We ran B2GP-PLYP-D3(BJ)//ωB97X-D3(BJ) on the gas-phase reaction e + ZrCl2Br2 → ZrClBr2 + Cl⁺ + 2e (remark: not checked against measurements) and found that its thermochemical threshold energy at 0 K is 17.83 eV.